With HSE06, we obtain for Cd3Zn2Se2Te3(11-20) [#160] (slab thickness = 8.7 Å) a mean nearest-neighbour distance of 2.596 angstrom, a film thickness t from the outermost nuclear positions of 7.544 angstrom and a separation of the closest pair of atoms of 2.398 angstrom.
With HSE06, we obtain for orthorhombic GdNiO3 a calculated energy band gap of 0.00 eV.
Calculations on Sc2RuBi(110) [#123] (slab thickness = 4.6 Å) with PBEsol yield a density of states within about 0.2 eV of the Fermi energy of 0.799 states/eV per atom.
Calculations on CuNb2O6(100) [#2] (slab thickness = 3.6 Å) with PBEsol (remark: not the ground state) yield a total magnetic moment per atom of 0.11 Bohr magnetons per atom.
Calculations on SrCuAs(11-20) [#187] (slab thickness = 4.2 Å) with r2SCAN yield an ionization potential of 3.07 eV.
With PBEsol, we obtain for Be substituting for Ir (site 1 of 2) in FeIr3 [P4/mmm] (1 in 24) a density of states within about 0.4 eV of the Fermi energy of 1.040 states/eV per atom, a cell spin magnetic moment of 0.002 Bohr magnetons and a largest local spin magnetic moment μ_spin of 2.296 Bohr magnetons.
With HSE06, we obtain for Sc4CoRu3C8 [#121] a formation energy from the elements of -0.17 eV atom⁻¹.
Calculations on MgBeSi2As2P2 [#5] with optB86b-vdW (remark: doubtful: it includes the strain energy of another functional's geometry) yield a ΔE_mix vs. I-4 MgBeSi2As4 and I-4 MgBeSi2P4 of 6.324 meV per atom.
With r2SCAN, we obtain for Hf2Au3Cu(110) [#99] (slab thickness = 7.4 Å) a density of states within about 0.2 eV of the Fermi energy of 0.469 states/eV per atom.
Calculations on CuGa2AsSe2(010) [#36] (slab thickness = 6.8 Å) with PBEsol+D3 yield an ionization potential of 5.08 eV.
Calculations on an As_Se center (site 2 of 3) in BaSrGeSe4 [#11] (site fraction 1/16) with r2SCAN yield a cell spin magnetic moment of 1 Bohr magnetons and a largest local spin magnetic moment μ_spin of 0.385 Bohr magnetons.
Calculations on an Al_Cd center (next to 4 Te) in Cd4ZnSeTe4 [#119] (site fraction 1/20) with LDA (remark: doubtful: it includes the strain energy of another functional's geometry) yield a substitution energy E_sub of 0.54 eV.
Calculations on a Ba_i^0 center in BaPd2Ga [#59] (32-atom cell, chemical potentials of the pure elements) with PBEsol yield a defect formation energy of 1.48 eV.
With HSE06, we obtain for La4SiAs2Se [#10] (remark: doubtful: the average over energy may be far from the value at the Fermi level itself, and can even change the other way) a density of states within about 0.4 eV of the Fermi energy of 0.173 states/eV per atom.
Calculations on ZrIBr2 [#40] with HISS (remark: doubtful: the cell's symmetry or starting geometry may have kept it from a lower structure) yield a density of states within about 0.4 eV of the Fermi energy of 0.093 states/eV per atom.
Calculations on KCuTe(11-20) [#194] (slab thickness = 8.8 Å) with r2SCAN yield a CBM depth below vacuum of 2.16 eV.